First-principles data

* Sc$_3$CuAg$_2$Se$_6$ (No. 162): DFT-PBEsol (remark: doubtful: the cell and its end members may not have kept one structure) excess enthalpy over a mechanical mixture of P$\bar{3}$m1 ScCuSe$_2$ and P$\bar{3}$m1 ScAgSe$_2$ 16.75 meV/atom
* Sc$_3$Cu$_2$AgSe$_6$ (No. 162): DFT-PBEsol (remark: doubtful: the cell and its end members may not have kept one structure) excess enthalpy over a mechanical mixture of P$\bar{3}$m1 ScCuSe$_2$ and P$\bar{3}$m1 ScAgSe$_2$ 16.79 meV/atom